Calculated properties

When interstitial O near the interface of Al2O3 on As-terminated In0.5Ga0.5As(001) (8.6 Å into the In0.5Ga0.5As from interface 1, the upper As-terminated (001) face of In0.5Ga0.5As against Al2O3, bonded to 1 As + 1 Ga at charge 0, bonded to 2 Ga + 2 In at charge -2) is calculated with HISS (remark: one site in one model; one charge is only metastable; its depth differs with its charge; the same calculation in HSE06 missed its lab check), the thermodynamic charge-state transition energy (0/-2) from the valence band top of In0.5Ga0.5As is 1.34 eV.